Calculated properties

Calculations on a Zr atom (in C9H17N2Zr; bonded to 2 N and 5 C, and to 2 O of the surface) of the adsorbed product of the step O-H* + ZrCp(NMe2)3 → O-Zr(C5H5)(NMe2)2* + HNMe2 on amorphous HfO2 with 6.7 OH groups/nm² (θ = 0.84 nm⁻²) with HSE06 ΔSCF on r2SCAN+rVV10 geometries (remark: its lab check passed, but had no case like this; one small patch, and a learned potential made the glass; its calibration, in a metal, may not carry over; the product may have lower forms; less sure for a transition metal in a compound) yield a Zr 3d5/2 binding energy (referenced to the vacuum level of the adsorbate-free surface, calibrated to one measured line) of 185.43 eV.
Calculations on the reaction OCHC(C)CHO* → CHC(C)CHO* + O* on Ir(100) with RPBE//rev-vdW-DF2 yield an Ea from the adsorbed reactant of 1.54 eV.
Calculations on a Ti_Si-C_i pair in 4H-SiC (4H polytype, charge -1, spin 1/2, on the quasi-cubic site of Si, about Cs symmetry, nucleus: Si with 4 C at 1.84 to 1.91 Å, 4.39 Å from the atom with the most spin, mean of 2 alike) with r2SCAN on HSE06 geometries yield a ∫(ρ↑ − ρ↓) dV over the atom's Voronoi cell of 0.007 electrons.
With DFT (r2SCAN), we obtain for Zr_Sc in C-type Sc2O3 (charge +1, on the Sc site with 6 O at 2.08 to 2.16 Å, atom: Sc with 6 O at 2.08 to 2.16 Å, 3.3 Å from the defect) a Sc Bader charge q (ground state) of 2.08 e and a shift in the QTAIM atomic charge of Sc from its value in the defect-free crystal of 0.00 e.
With HSE06 ΔSCF on r2SCAN+rVV10 geometries, we obtain for an N atom (in CH6AlN2; bonded to 2 H and N; accepting an H bond from N) of the adsorbed product of the step N-AlMe2* + N2H4 → N-AlMe(NHNH2)* + CH4 (earlier: AlMe3 monomer binds at N-H and loses Me as CH4) on NH2/H-terminated AlN(10-10) (one NH2 on each top-layer Al, one H on each top-layer N) (θ = 1.08 nm⁻²) (remark: not checked against measurements; the product may have lower forms) a N 1s core-level shift (CLS) from the line of N with bonds to 2 H and to N in gas-phase N2H4 of -1.86 eV.
Calculations on zinc blende AlN with Ca on 4.17% of the cation sites and Sn on 4.17% of the cation sites (stress-free, one quasi-random Al44Ca2Sn2N48 cell) with DFT (r2SCAN) (remark: not checked against measurements) yield an energy difference from the wurtzite phase, E − E_wurtzite of 61.2 meV per formula unit.
With r2SCAN+rVV10//rev-vdW-DF2, we obtain for MoO2F2 adsorbed on Mo(110) precovered with 10.7 F per nm² (1.12 nm² cell) (remark: the same calculation in rev-vdW-DF2 missed its lab check on clean surfaces; the layer rearranges into a higher form than its reference, and a lower one may exist; the layer has a lower arrangement that the search missed) an energy of adsorption (negative = exothermic) of -3.63 eV.
Calculations on a Sn_In-H_i pair in zinc blende InP (charge 0, atom: P with 1 H at 1.44 Å, 3 In at 2.55 Å and 1 Sn at 3.11 Å, 1.4 Å from the defect) with HSE06 ΔSCF on r2SCAN geometries (remark: such values missed their lab check, which had only other elements; one k-point can split like atoms by about 0.3 eV) yield a P 2p BE shift vs. pristine crystal of 0.26 eV.
Calculations on Zr_Si in Mo3 Si1 (#223) with DFT (r2SCAN) (remark: not checked against measurements) yield a dissolution energy of Zr with elemental bulk Zr and Si as reference states of 2.70 eV.
Calculations on an adsorbed Hf monomer on clean NiSi(010) (Miller indices referred to the Pnma cell with shortest edge b) with r2SCAN+rVV10 (remark: a lower site may have been missed; the thin slab distorts; the surface is metastable, as it has a lower form) yield an adatom–Ni bond length (shortest) at the lowest-barrier diffusion transition state of 2.55 angstrom, an elevation above the unadsorbed surface's outermost atom at the activated state of the easiest hop of 0.84 angstrom, a Bader charge at the transition state for the most favourable hop of 1.48 e and a magnitude of the Hirshfeld atomic spin population N↑ − N↓ of the adatom at the easiest hop's saddle point of 0.00 μ_B.
With hybrid DFT (HSE06), we obtain for a Cd_Ga-V_N pair in wurtzite GaN (#186) (charge +1, spin 1/2, about Cs symmetry, nucleus: Ga with 4 N at 1.89 to 1.96 Å, 3.18 Å from the atom with the most spin) (remark: this charge is never the stable one; the sign means little, as η is near 1) a CQ(⁶⁹Ga) of -13.8 MHz and a η of 0.98.
Calculations on an added Be atom in a-Ta75Si25 (atom relaxed after insertion at the largest voids, unweighted mean over sites) with RPBE on r2SCAN geometries (remark: the same calculation in r2SCAN missed its lab check; a learned potential made the glass; single hops understate the barrier to diffusion) yield an activation energy of the lowest-barrier elementary jump of 1.12 eV and a solution energy at the easiest hop's saddle against bulk Be of 1.24 eV.
With DFT (r2SCAN), we obtain for a Zn atom (bonded to 4 O; 3.43 Å from the defect) at an O vacancy holding two H (charge 0; as two H on metals; the missing O was bonded to 2 Ga and 2 Zn; nearest metals Zn at 1.7 Å, Ga at 2.0 Å, Ga at 2.2 Å, Zn at 2.4 Å and Zn at 3.5 Å) in amorphous GaZnO_x (Ga/Zn = 2/1) (remark: not checked against measurements; a learned potential made the glass; with the core hole its sign may differ) a Zn 1s binding energy shift in the initial-state approximation, relative to the Zn mean in the pristine film of 0.10 eV and an initial-state contribution to the Zn 1s binding energy shift, referenced to the same atom with no defect present of 0.08 eV.
Calculations on the recoil ejection of H2O from the surface of (101) surface of α-cristobalite SiO2 bearing 4.9 single silanols per nm², with 0.6 HCl per nm² added (outward-normal kick to the whole H2O, not covalently bound, O 0.34 Å below the topmost atom, 1.63 nm² surface cell at 0 K) with DFT (r2SCAN) (remark: not checked against measurements) yield a ΔE for removal of neutral H2O to infinity (all atoms frozen) of 0.70 eV.
With ωB97X-D3(BJ), we obtain for an intermediate of the gas-phase ligand exchange Rh(C2H4)2(acac) + AlCl3 → Rh(C2H4)2Cl + Al(acac)Cl2 (singlet, with both the old and the new bonds; acac: acetylacetonate) a S − S(separated reactants) at 298 K and 1 bar of -174.1 J/(mol K) and a q_Hirshfeld (first reactant fragment) of 0.35 e.
With r2SCAN+rVV10, we obtain for rs-GaN with 4.17 cation% Sr and 4.17 cation% Si (stress-free, Ga44Sr2Si2N48 SQS supercell, one configuration) an effective coordination number of Ga of 5.7, a mean interatomic distance from Ga to its bonded neighbors of 2.105 angstrom, an effective coordination number of Si of 5.9, a mean interatomic distance from Si to its bonded neighbors of 1.957 angstrom, an effective coordination number of Sr of 6.0 and a mean interatomic distance from Sr to its bonded neighbors of 2.372 angstrom.
With HSE06-D3(BJ)//r2SCAN+rVV10, we obtain for the etch step (*O)SiF3 + HCl(g) → *OH + SiClF3(g) (HCl breaking the last Si-O back bond; once the site has reacted with 2 HF; the site also has a dative bond to *NH2) on amorphous Si2N2O with 1.7 NH2, 3.4 OH and 3.4 NH per nm² (at the Si that starts bonded to F at 1.64, F at 1.64, F at 1.67, N at 1.75 and O at 1.77 Å, whose 1.77 Å bond breaks, 1.18 nm² cell) (remark: not checked against measurements; its edge-sharing tetrahedra may be unusually reactive; one patch of a glass that a learned potential made; one site of one small amorphous model; the by-product is still bonded; the reference surface relaxed to a lower form; the surface is metastable, as it has a lower form) an energy of reaction from infinitely separated reactants to surface-bound products prior to desorption of 0.40 eV.
Calculations on an O atom (bonded to 3 Ga; 2.47 Å from the defect) at an O vacancy holding one H (charge -1; as H on metal; the missing O was bonded to 1 Ga and 2 Zn; nearest metals Zn at 1.3 Å, Zn at 2.0 Å, Ga at 2.7 Å, Ga at 3.2 Å and Ga at 3.4 Å) in amorphous GaZnO_x (Ga/Zn = 1/2) with HSE06 on r2SCAN geometries (remark: such values missed their lab check; a learned potential made the glass; metals trap two of the electrons, and in HSE06 such forms are almost never as stable as charge +1) yield a ¹⁷O NMR quadrupolar coupling parameter C_Q of 6.66 MHz.
With r2SCAN+rVV10, we obtain for a Sb adatom on W(211) (remark: this method missed its lab check on barriers; the program warned about an electronic state; the slab's magnetism may be an artefact) a hopping barrier along the easiest diffusion direction of 0.447 eV and an Ed (hopping, second easiest direction) of 1.416 eV.
With optB88-vdW on rev-vdW-DF2 geometries, we obtain for an ordered monolayer of the alcohol C18H38O (R-OH → RO* + H*, R = octadecyl, H* on a surface anion) on bare (100) surface of MgO (molecular coverage 3.79 nm⁻², 1 per periodic cell) (remark: not checked against measurements; protons moved, so the layer isn't quite the equation's product) a ΔE_rxn per molecule (vs uncoated surface + gas, negative if favourable) of -2.80 eV.
Calculations on an O atom (bonded to 2 In, 1 Ga and 1 Zn at 1.91 to 2.23 Å) in amorphous In-Ga-Zn oxide (In:Ga:Zn = 3:2:1) (defect-free, quenched sample 7) with HSE06 on r2SCAN geometries (remark: such values missed their lab check; a learned potential made the glass) yield a ¹⁷O NMR quadrupolar coupling parameter C_Q of -1.31 MHz.
With harmonic transition-state theory on optB88-vdW//rev-vdW-DF2, we obtain for the reaction Al(C2H5)I2* → Al(C2H5)I* + I* on Al/Cu-terminated θ-CuAl2(101) (remark: the same calculation in rev-vdW-DF2 missed its lab check on barriers) a log₁₀ of the forward rate constant kf (s⁻¹) at 200 °C of 12.2, a log₁₀ of the forward rate constant kf (s⁻¹) at 300 °C of 12.2, a log₁₀ of the forward rate constant kf (s⁻¹) at 400 °C of 12.2, a common logarithm of the rate constant of the back reaction in s⁻¹ per site, at 300 °C and unit coverages of 11.9 and a log10 of the reactive sticking coefficient at 300 °C of 0.0.
Calculations on an O atom (bonded to 3 In and 1 Zn; 3.51 Å from the defect) at an O vacancy with one H 2.3 Å away (charge -1; as H on metal; the missing O was bonded to 2 In and 2 Zn; the metals nearest to the vacant site are Zn at 1.6 Å, In at 1.8 Å, Zn at 1.9 Å, In at 2.3 Å and Ga at 3.4 Å) in amorphous InGaZnO4 quenched at 270 K/ps with DFT (r2SCAN) (remark: not checked against measurements; a learned potential made the glass; it may ionize in a larger cell; metals trap two of the electrons, and in HSE06 such forms are almost never as stable as charge +1; without the cell's charged background, about 0.2 eV higher per unit of positive charge; with the core hole its sign may differ) yield an O 1s binding energy shift in the initial-state approximation, relative to the O mean in the pristine film of 0.39 eV and an initial-state contribution to the O 1s binding energy shift, referenced to the same atom with no defect present of -0.26 eV.
Calculations on a C atom (bonded to H, 2 C and Co, and to Ru of the surface) of intact adsorbed CoCp2 on bare RuAl(110) (coverage 1.00 per nm²) with r2SCAN ΔSCF on r2SCAN+rVV10 geometries (remark: not checked against measurements; partly dissociated, with a bond stretched by over 18%; may be in another magnetic state; at best metastable, as a reacted form is lower) yield a work-function-corrected C 1s binding energy shift vs. C with 4 bonded H neighbours in CH4 vapour (Φ of the adsorbate-free surface added) of -1.95 eV, a C 1s binding-energy shift excluding final-state relaxation, with the pre-adsorption surface work function added (reference: C bonded to 4 H in gas-phase CH4) of 2.18 eV and a final-state (FS) term of the C 1s CLS (ref. C bound to 4 H in CH4 gas, adsorbate-free surface WF added) of -4.13 eV.